r2SCAN+rVV10 predicts that m-ZrO2 (space group P21/c) with substitutional Y at 12.5% and Ti at 6.25% of cation sites plus charge-compensating vacancies at 3.12% of O sites (fully relaxed, single Zr26Y4Ti2O62 SQS) (remark: not checked against measurements) has a K_VRH of 150 GPa and a polycrystalline shear modulus in the Hill approximation of 83 GPa. r2SCAN+rVV10//rev-vdW-DF2 gives atomic Ir adsorbed on Ir(111) precovered with 5.8 I per nm² (1.03 nm² cell) (remark: the same calculation in rev-vdW-DF2 missed its lab check on clean surfaces) a formation energy against Ir(s) of 0.97 eV and a ΔΔE_ads vs. clean surface (positive = weaker binding) of -0.97 eV. r2SCAN+rVV10 predicts that 5.5 HCl per nm² adsorbed on hydroxylated wurtzite ZnO(0001) with 5.6 bridging OH per nm² (1.08 nm^2 surface supercell) (remark: a rebuilt layer, which a real surface needn't reach; the polar slab has an unscreened field) has a mean Bader charge of added Cl bonded to 1 Zn of -0.65 e and an average Cl–Zn bond length of added Cl bonded to 1 Zn of 2.240 Å. HISS predicts that As on O's site in beta-Ga2O3 (space group C2/m) (on the O site with 3 Ga neighbours at a mean 1.91 Å, net spin 1 μB at charge +2 and 0 μB at charge +1, in a metastable form at charge +1) (remark: one charge is never the lowest (negative U); the host also self-traps holes; such values missed their lab check) has a PL FWHM (0 K, hole capture, initial charge +1) of 0.51 eV. DD-PBE0 on HSE06 geometries gives the O_i–H_i center in cubic In2O3 (charge 0, spin 1/2, about C1 symmetry, nucleus: O with 4 In at 2.12 to 2.26 Å and 1 O at 2.42 Å, 2.42 Å from the atom with the most spin) (remark: this charge is never the stable one) a ¹⁷O A_iso of -29.4 MHz, an anisotropic ¹⁷O hyperfine coupling constant b (A∥ = a + 2b) of -19.2 MHz, a ¹⁷O CQ of -1.14 MHz and a site spin magnetisation (Voronoi-cell integration) of 0.109 electrons. ωB97M-V//ωB97X-D3(BJ) predicts that the H-loss channel forming HfO⁻ in DEA to gaseous Hf(O)H (remark: not checked against measurements) has a thermochemical threshold at 0 K of 1.64 eV. DFT-HSE06 predicts that N on O's site next to Si on Ga's site in InGaZnO4 (space group P2/m) (Ga and Zn ordered in rows, charge +1, spin 1/2, on the O site with 2 Ga and 2 Zn at a mean 2.03 Å, about C1 symmetry, nucleus: Si with 3 O at 1.64 to 1.69 Å and 1 N at 1.76 Å, part of the defect, 1.76 Å from the atom with the most spin) has a site spin magnetisation (Voronoi-cell integration) of -0.004 electrons, a l = 0 projected spin population in the atom's PAW sphere of -0.004 electrons, a net p-electron spin within the atom's projector augmented-wave sphere of -0.008 electrons and an integrated d spin density inside the atomic PAW sphere of 0.003 electrons. r2SCAN + Landauer transport predicts that the Σ3 (22-1)/(001)[1-10] asymmetric tilt grain boundary in fcc Rh (remark: this method missed its lab check) has a RA product of 0.334 fΩ m², a mean probability of electron backscattering into the (22-1) grain for incidence from that grain of 42.1 %, a mean probability of electron backscattering into the (001) grain for incidence from that grain of 45.1 % and an areal Landauer conductance of 1.306 ×10¹⁵ S/m².